DFT results

| compound | case | method | remark | result |
|---|---|---|---|---|
| adsorbate-free W(110) surface | ordered monolayer of the phosphonic acid C6H6F9O3P (R-PO(OH)2 → RPO3H* + ½ H2, R = 1H,1H,2H,2H-perfluorohexyl), coverage 2.83 molecules nm⁻², 1 per surface cell | r2SCAN+rVV10 on rev-vdW-DF2 geometries | this kind of calculation missed its lab check; such changes were mostly too negative | change in work function on coating -1.89 eV |
| adsorbate-free Cu(111) surface | ordered monolayer of the carboxylic acid C7HF5O2 (R-COOH → RCOO* + ½ H2, R = pentafluorophenyl), coverage 2.6 molecules nm⁻², 1 per surface cell | optB88-vdW on rev-vdW-DF2 geometries | this kind of calculation missed its lab check; such changes were mostly too negative; noisy by about 0.05 eV | change in work function on coating 0.29 eV |
| bare anatase TiO2(101) | ordered monolayer of the carboxylic acid C5H10O2 (R-COOH → RCOO* + H*, R = butyl, H* on a surface anion), 2.58 molecules per nm², 1 per cell | r2SCAN+rVV10 on rev-vdW-DF2 geometries | this kind of calculation missed its lab check; such changes were mostly too negative | change in work function on coating (the step in the vacuum level, with no band bending) -1.30 eV |
| unmodified Cu2O (111) surface | ordered monolayer of the thiol C6H5F9S (R-SH → RS* + H*, R = 1H,1H,2H,2H-perfluorohexyl, H* on a surface anion), coverage 1.61 molecules nm⁻², 1 per surface cell | r2SCAN+rVV10 on rev-vdW-DF2 geometries | this kind of calculation missed its lab check; such changes were mostly too negative; a non-stoichiometric surface may be more stable; includes a rearrangement of the surface | change in work function on coating (the step in the vacuum level, with no band bending) -1.08 eV |
| adsorbate-free Mo(110) surface | ordered monolayer of the carboxylic acid C11H5F17O2 (R-COOH → RCOO* + ½ H2, R = 1H,1H,2H,2H-perfluorodecyl), coverage 2.86 molecules nm⁻², 1 per surface cell | rev-vdW-DF2 | this kind of calculation missed its lab check; such changes were mostly too negative; a carboxylate has bent over, and binds through its carbon too | change in work function on coating 0.70 eV |
| ZrO2(-111) (monoclinic, clean surface) | ordered monolayer of the carboxylic acid C19H38O2 (R-COOH → RCOO* + H*, R = octadecyl, H* on a surface anion), coverage 2.25 molecules nm⁻², 1 per surface cell | r2SCAN+rVV10 on rev-vdW-DF2 geometries | this kind of calculation missed its lab check; such changes were mostly too negative | change in work function on coating (the step in the vacuum level, with no band bending) -1.21 eV |
| adsorbate-free Au(111) surface | ordered monolayer of the alkyne C10H18 (R-C≡CH → RCC* + ½ H2, R = octyl), coverage 5.49 molecules nm⁻², 2 per surface cell | r2SCAN+rVV10 on rev-vdW-DF2 geometries | this kind of calculation missed its lab check; such changes were mostly too negative; without the herringbone reconstruction | change in work function on coating -2.24 eV |
| (100)-oriented silicon (2x1 reconstruction, each dimer atom passivated by one hydrogen atom) | ordered monolayer of the alkyne C12H5F17 (Si-H* + R-C≡CH → Si-CH=CHR*, R = 1H,1H,2H,2H-perfluorodecyl), coverage 3.38 molecules nm⁻², 2 per surface cell | optB88-vdW on rev-vdW-DF2 geometries | this kind of calculation missed its lab check; such changes were mostly too negative | change in work function on coating (the step in the vacuum level, with no band bending) 0.82 eV |
| HfO2(-111) (monoclinic, clean surface) | ordered monolayer of the thiol C10H5F17S (R-SH → RS* + H*, R = 1H,1H,2H,2H-perfluorodecyl, H* on a surface anion), coverage 2.29 molecules nm⁻², 1 per surface cell | r2SCAN+rVV10 on rev-vdW-DF2 geometries | this kind of calculation missed its lab check; such changes were mostly too negative | change in work function on coating (the step in the vacuum level, with no band bending) -0.36 eV |
| adsorbate-free Ru(0001) surface | ordered monolayer of the alkyne C14H26 (R-C≡CH → RCC* + ½ H2, R = dodecyl), coverage 3.97 molecules nm⁻², 1 per surface cell | r2SCAN+rVV10 on rev-vdW-DF2 geometries | this kind of calculation missed its lab check; such changes were mostly too negative | change in work function on coating -1.28 eV |
| hydroxyl-terminated α-Al2O3(0001) (bridging OH, 15.3 nm⁻²) | ordered monolayer of the aminosilane C6H17NSi (O-H* + R-SiMe2(NMe2) → O-SiMe2R* + HNMe2, R = ethyl), coverage 2.56 molecules nm⁻², 2 per surface cell | rev-vdW-DF2 | this kind of calculation missed its lab check; such changes were mostly too negative | change in work function on coating (the step in the vacuum level, with no band bending) 0.33 eV |
| WO3(001) (monoclinic, clean surface) | ordered monolayer of the carboxylic acid C11H5F17O2 (R-COOH → RCOO* + H*, R = 1H,1H,2H,2H-perfluorodecyl, H* on a surface anion), coverage 3.69 molecules nm⁻², 2 per surface cell | rev-vdW-DF2 | this kind of calculation missed its lab check; such changes were mostly too negative; protons moved, so the layer isn't quite the equation's product | change in work function on coating (the step in the vacuum level, with no band bending) -0.62 eV |
| bare Co(0001) | ordered monolayer of the phosphonic acid C4H11O3P (R-PO(OH)2 → RPO3* + H2, R = butyl), 3.17 molecules per nm², 1 per cell | optB88-vdW on rev-vdW-DF2 geometries | this kind of calculation missed its lab check; such changes were mostly too negative; noisy by about 0.05 eV | change in work function on coating -1.26 eV |
| hydroxylated (0001) surface of α-quartz SiO2 (geminal silanols, 9.7 OH/nm²) | ordered monolayer of the silanetriol C2H8O3Si (O-H* + R-Si(OH)3 → O-Si(OH)2R* + H2O, R = ethyl), coverage 3.25 molecules nm⁻², 2 per surface cell | BEEF-vdW on rev-vdW-DF2 geometries | this kind of calculation missed its lab check; such changes were mostly too negative; the silanes aren't cross-linked | change in work function on coating (the step in the vacuum level, with no band bending) -0.91 eV |